r2SCAN gives orthorhombic Mg3WN3 (space group Cmcm) a vibrational contribution to the free energy at 50 K of 70 meV per atom, a vibrational contribution to the free energy at 100 K of 69 meV per atom, a vibrational contribution to the free energy at 200 K of 62 meV per atom, a vibrational contribution to the free energy at 298 K of 47 meV per atom, a vibrational contribution to the free energy at 600 K of -31 meV per atom and a vibrational contribution to the free energy at 1000 K of -191 meV per atom.
r2SCAN predicts that orthorhombic AgP2O6 (space group Cmcm) has a vibrational contribution to the free energy at 50 K of 93 meV per atom, a vibrational contribution to the free energy at 100 K of 91 meV per atom, a vibrational contribution to the free energy at 200 K of 83 meV per atom, a vibrational contribution to the free energy at 298 K of 68 meV per atom, a vibrational contribution to the free energy at 600 K of -8 meV per atom and a vibrational contribution to the free energy at 1000 K of -159 meV per atom.
r2SCAN predicts that rhombohedral CaMgIn4S8 (space group R3m) has a vibrational contribution to the free energy at 50 K of 36 meV per atom, a vibrational contribution to the free energy at 100 K of 32 meV per atom, a vibrational contribution to the free energy at 200 K of 14 meV per atom, a vibrational contribution to the free energy at 298 K of -14 meV per atom, a vibrational contribution to the free energy at 600 K of -141 meV per atom and a vibrational contribution to the free energy at 1000 K of -370 meV per atom.
r2SCAN gives hexagonal Ru2B3 (space group P63/mmc) a vibrational contribution to the free energy at 50 K of 85 meV per atom, a vibrational contribution to the free energy at 100 K of 84 meV per atom, a vibrational contribution to the free energy at 200 K of 79 meV per atom, a vibrational contribution to the free energy at 298 K of 68 meV per atom, a vibrational contribution to the free energy at 600 K of 3 meV per atom and a vibrational contribution to the free energy at 1000 K of -136 meV per atom.
r2SCAN+U gives tetragonal FeOsO4 (space group I41md) a vibrational contribution to the free energy at 50 K of 71 meV per atom, a vibrational contribution to the free energy at 100 K of 70 meV per atom, a vibrational contribution to the free energy at 200 K of 63 meV per atom, a vibrational contribution to the free energy at 298 K of 48 meV per atom, a vibrational contribution to the free energy at 600 K of -31 meV per atom and a vibrational contribution to the free energy at 1000 K of -190 meV per atom.
r2SCAN gives tetragonal Ca5Ge3 (space group I4/mcm) a vibrational contribution to the free energy at 50 K of 26 meV per atom, a vibrational contribution to the free energy at 100 K of 22 meV per atom, a vibrational contribution to the free energy at 200 K of 1 meV per atom, a vibrational contribution to the free energy at 298 K of -31 meV per atom, a vibrational contribution to the free energy at 600 K of -174 meV per atom and a vibrational contribution to the free energy at 1000 K of -422 meV per atom.
r2SCAN+U predicts that In2CrVO6 (space group R3) has a vibrational contribution to the free energy at 50 K of 66 meV per atom, a vibrational contribution to the free energy at 100 K of 65 meV per atom, a vibrational contribution to the free energy at 200 K of 58 meV per atom, a vibrational contribution to the free energy at 298 K of 43 meV per atom, a vibrational contribution to the free energy at 600 K of -39 meV per atom and a vibrational contribution to the free energy at 1000 K of -204 meV per atom.
r2SCAN gives rhombohedral SrTi(BO3)2 (space group R-3) a vibrational contribution to the free energy at 50 K of 96 meV per atom, a vibrational contribution to the free energy at 100 K of 95 meV per atom, a vibrational contribution to the free energy at 200 K of 87 meV per atom, a vibrational contribution to the free energy at 298 K of 74 meV per atom, a vibrational contribution to the free energy at 600 K of 1 meV per atom and a vibrational contribution to the free energy at 1000 K of -145 meV per atom.
r2SCAN gives MgRuSbO6 (space group P42nm) a vibrational contribution to the free energy at 50 K of 75 meV per atom, a vibrational contribution to the free energy at 100 K of 74 meV per atom, a vibrational contribution to the free energy at 200 K of 68 meV per atom, a vibrational contribution to the free energy at 298 K of 55 meV per atom, a vibrational contribution to the free energy at 600 K of -19 meV per atom and a vibrational contribution to the free energy at 1000 K of -171 meV per atom.
r2SCAN predicts that monoclinic MnGa2AlS6 (space group C2/c) has a vibrational contribution to the free energy at 50 K of 43 meV per atom, a vibrational contribution to the free energy at 100 K of 41 meV per atom, a vibrational contribution to the free energy at 200 K of 27 meV per atom, a vibrational contribution to the free energy at 298 K of 4 meV per atom, a vibrational contribution to the free energy at 600 K of -108 meV per atom and a vibrational contribution to the free energy at 1000 K of -314 meV per atom.
r2SCAN gives hexagonal K6CdO4 (space group P63mc) a vibrational contribution to the free energy at 50 K of 33 meV per atom, a vibrational contribution to the free energy at 100 K of 30 meV per atom, a vibrational contribution to the free energy at 200 K of 11 meV per atom, a vibrational contribution to the free energy at 298 K of -18 meV per atom, a vibrational contribution to the free energy at 600 K of -150 meV per atom and a vibrational contribution to the free energy at 1000 K of -383 meV per atom.
r2SCAN+rVV10 predicts that orthorhombic C4H2O3 (space group P212121) has a vibrational contribution to the free energy at 50 K of 171 meV per atom, a vibrational contribution to the free energy at 100 K of 169 meV per atom, a vibrational contribution to the free energy at 200 K of 161 meV per atom, a vibrational contribution to the free energy at 298 K of 148 meV per atom, a vibrational contribution to the free energy at 600 K of 87 meV per atom and a vibrational contribution to the free energy at 1000 K of -35 meV per atom.
r2SCAN gives SrMnAsF (space group P4/nmm) a vibrational contribution to the free energy at 50 K of 32 meV per atom, a vibrational contribution to the free energy at 100 K of 29 meV per atom, a vibrational contribution to the free energy at 200 K of 11 meV per atom, a vibrational contribution to the free energy at 298 K of -17 meV per atom, a vibrational contribution to the free energy at 600 K of -147 meV per atom and a vibrational contribution to the free energy at 1000 K of -378 meV per atom.
r2SCAN predicts that cubic Pd7Cu (space group Fm-3m) has a vibrational contribution to the free energy at 50 K of 26 meV per atom, a vibrational contribution to the free energy at 100 K of 22 meV per atom, a vibrational contribution to the free energy at 200 K of 1 meV per atom, a vibrational contribution to the free energy at 298 K of -31 meV per atom, a vibrational contribution to the free energy at 600 K of -173 meV per atom and a vibrational contribution to the free energy at 1000 K of -421 meV per atom.
r2SCAN+rVV10 gives trigonal Ba2SrSb2 (space group P-3m1) a vibrational contribution to the free energy at 50 K of 14 meV per atom, a vibrational contribution to the free energy at 100 K of 4 meV per atom, a vibrational contribution to the free energy at 200 K of -30 meV per atom, a vibrational contribution to the free energy at 298 K of -76 meV per atom, a vibrational contribution to the free energy at 600 K of -262 meV per atom and a vibrational contribution to the free energy at 1000 K of -569 meV per atom.
r2SCAN+U gives alpha-manganese(II) orthogermanate a vibrational contribution to the free energy at 50 K of 64 meV per atom, a vibrational contribution to the free energy at 100 K of 62 meV per atom, a vibrational contribution to the free energy at 200 K of 52 meV per atom, a vibrational contribution to the free energy at 298 K of 35 meV per atom, a vibrational contribution to the free energy at 600 K of -56 meV per atom and a vibrational contribution to the free energy at 1000 K of -231 meV per atom.
r2SCAN+rVV10 gives orthorhombic Ba3CaS4 (space group Cmmm) a vibrational contribution to the free energy at 50 K of 26 meV per atom, a vibrational contribution to the free energy at 100 K of 21 meV per atom, a vibrational contribution to the free energy at 200 K of -1 meV per atom, a vibrational contribution to the free energy at 298 K of -34 meV per atom, a vibrational contribution to the free energy at 600 K of -179 meV per atom and a vibrational contribution to the free energy at 1000 K of -432 meV per atom.
r2SCAN+U gives ZnMnF4 (space group P21/c) a vibrational contribution to the free energy at 50 K of 46 meV per atom, a vibrational contribution to the free energy at 100 K of 44 meV per atom, a vibrational contribution to the free energy at 200 K of 31 meV per atom, a vibrational contribution to the free energy at 298 K of 9 meV per atom, a vibrational contribution to the free energy at 600 K of -100 meV per atom and a vibrational contribution to the free energy at 1000 K of -301 meV per atom.
r2SCAN gives CsClO4 (space group Pnma) a vibrational contribution to the free energy at 50 K of 78 meV per atom, a vibrational contribution to the free energy at 100 K of 73 meV per atom, a vibrational contribution to the free energy at 200 K of 53 meV per atom, a vibrational contribution to the free energy at 298 K of 26 meV per atom, a vibrational contribution to the free energy at 600 K of -89 meV per atom and a vibrational contribution to the free energy at 1000 K of -293 meV per atom.
r2SCAN predicts that aluminate sodalite Sr4Al6O12S has a vibrational contribution to the free energy at 50 K of 75 meV per atom, a vibrational contribution to the free energy at 100 K of 73 meV per atom, a vibrational contribution to the free energy at 200 K of 62 meV per atom, a vibrational contribution to the free energy at 298 K of 44 meV per atom, a vibrational contribution to the free energy at 600 K of -43 meV per atom and a vibrational contribution to the free energy at 1000 K of -214 meV per atom.
r2SCAN+rVV10 predicts that monoclinic MgPTe3 (space group C2/m) has a vibrational contribution to the free energy at 50 K of 29 meV per atom, a vibrational contribution to the free energy at 100 K of 22 meV per atom, a vibrational contribution to the free energy at 200 K of -2 meV per atom, a vibrational contribution to the free energy at 298 K of -38 meV per atom, a vibrational contribution to the free energy at 600 K of -188 meV per atom and a vibrational contribution to the free energy at 1000 K of -448 meV per atom.
r2SCAN+rVV10 predicts that cubic Sr4As2Te (space group Fd-3m) has a vibrational contribution to the free energy at 50 K of 19 meV per atom, a vibrational contribution to the free energy at 100 K of 12 meV per atom, a vibrational contribution to the free energy at 200 K of -16 meV per atom, a vibrational contribution to the free energy at 298 K of -56 meV per atom, a vibrational contribution to the free energy at 600 K of -224 meV per atom and a vibrational contribution to the free energy at 1000 K of -505 meV per atom.
r2SCAN+rVV10 gives tetragonal SrAl2Te4 (space group I422) a vibrational contribution to the free energy at 50 K of 26 meV per atom, a vibrational contribution to the free energy at 100 K of 20 meV per atom, a vibrational contribution to the free energy at 200 K of -6 meV per atom, a vibrational contribution to the free energy at 298 K of -43 meV per atom, a vibrational contribution to the free energy at 600 K of -199 meV per atom and a vibrational contribution to the free energy at 1000 K of -465 meV per atom.
r2SCAN predicts that monoclinic CaLa2TiO6 (space group P21/c) has a vibrational contribution to the free energy at 50 K of 57 meV per atom, a vibrational contribution to the free energy at 100 K of 55 meV per atom, a vibrational contribution to the free energy at 200 K of 44 meV per atom, a vibrational contribution to the free energy at 298 K of 25 meV per atom, a vibrational contribution to the free energy at 600 K of -71 meV per atom and a vibrational contribution to the free energy at 1000 K of -255 meV per atom.
r2SCAN gives Hg3S2F2 (space group I213) a vibrational contribution to the free energy at 50 K of 26 meV per atom, a vibrational contribution to the free energy at 100 K of 18 meV per atom, a vibrational contribution to the free energy at 200 K of -9 meV per atom, a vibrational contribution to the free energy at 298 K of -48 meV per atom, a vibrational contribution to the free energy at 600 K of -209 meV per atom and a vibrational contribution to the free energy at 1000 K of -481 meV per atom.
r2SCAN predicts that ZrCu2Zn (space group Fm-3m) has a vibrational contribution to the free energy at 50 K of 27 meV per atom, a vibrational contribution to the free energy at 100 K of 23 meV per atom, a vibrational contribution to the free energy at 200 K of 2 meV per atom, a vibrational contribution to the free energy at 298 K of -30 meV per atom, a vibrational contribution to the free energy at 600 K of -173 meV per atom and a vibrational contribution to the free energy at 1000 K of -421 meV per atom.
r2SCAN gives orthorhombic Y2HfO5 (space group Cmcm) a vibrational contribution to the free energy at 50 K of 62 meV per atom, a vibrational contribution to the free energy at 100 K of 60 meV per atom, a vibrational contribution to the free energy at 200 K of 51 meV per atom, a vibrational contribution to the free energy at 298 K of 33 meV per atom, a vibrational contribution to the free energy at 600 K of -57 meV per atom and a vibrational contribution to the free energy at 1000 K of -232 meV per atom.
r2SCAN predicts that tetragonal TbBi2O4Br (space group P4/mmm) has a vibrational contribution to the free energy at 50 K of 46 meV per atom, a vibrational contribution to the free energy at 100 K of 43 meV per atom, a vibrational contribution to the free energy at 200 K of 26 meV per atom, a vibrational contribution to the free energy at 298 K of 1 meV per atom, a vibrational contribution to the free energy at 600 K of -116 meV per atom and a vibrational contribution to the free energy at 1000 K of -329 meV per atom.
r2SCAN+U gives tetragonal Ba3Fe2O6 (space group I4/mmm) a vibrational contribution to the free energy at 50 K of 49 meV per atom, a vibrational contribution to the free energy at 100 K of 46 meV per atom, a vibrational contribution to the free energy at 200 K of 34 meV per atom, a vibrational contribution to the free energy at 298 K of 12 meV per atom, a vibrational contribution to the free energy at 600 K of -95 meV per atom and a vibrational contribution to the free energy at 1000 K of -293 meV per atom.
r2SCAN predicts that Zn2Sn3O8 (space group P63mc) has a vibrational contribution to the free energy at 50 K of 66 meV per atom, a vibrational contribution to the free energy at 100 K of 64 meV per atom, a vibrational contribution to the free energy at 200 K of 55 meV per atom, a vibrational contribution to the free energy at 298 K of 39 meV per atom, a vibrational contribution to the free energy at 600 K of -47 meV per atom and a vibrational contribution to the free energy at 1000 K of -217 meV per atom.
r2SCAN predicts that BaMg2FeH8 (space group P-3m1) has a vibrational contribution to the free energy at 50 K of 144 meV per atom, a vibrational contribution to the free energy at 100 K of 143 meV per atom, a vibrational contribution to the free energy at 200 K of 137 meV per atom, a vibrational contribution to the free energy at 298 K of 127 meV per atom, a vibrational contribution to the free energy at 600 K of 73 meV per atom and a vibrational contribution to the free energy at 1000 K of -43 meV per atom.
r2SCAN+rVV10 predicts that triclinic UH4C8O6 (space group P-1) has a vibrational contribution to the free energy at 50 K of 164 meV per atom, a vibrational contribution to the free energy at 100 K of 162 meV per atom, a vibrational contribution to the free energy at 200 K of 155 meV per atom, a vibrational contribution to the free energy at 298 K of 144 meV per atom, a vibrational contribution to the free energy at 600 K of 85 meV per atom and a vibrational contribution to the free energy at 1000 K of -34 meV per atom.